Simulation summary

[HSE06 on r2SCAN geometries] amorphous InGaZnO4 of low density (5.24 g/cm³), Zn atom (bonded to 4 O; 3.93 Å from the defect) at an O vacancy holding two H (charge +2; as one H on metal and a hydroxyl; the missing O was bonded to 2 Ga and 1 Zn; nearest metals Ga at 1.7 Å, Ga at 1.9 Å, In at 4.0 Å, Ga at 4.0 Å and Zn at 4.2 Å) (remark: such values missed their lab check; a learned potential made the glass): nuclear quadrupole coupling constant C_Q of ⁶⁷Zn = 27.5 MHz